Computed values

GaAl<sub>2</sub>PAs<sub>2</sub> (space group No. 119) (at 2 GPa) was studied in TPSS, where its mean electron effective mass equals 0.33 m_e.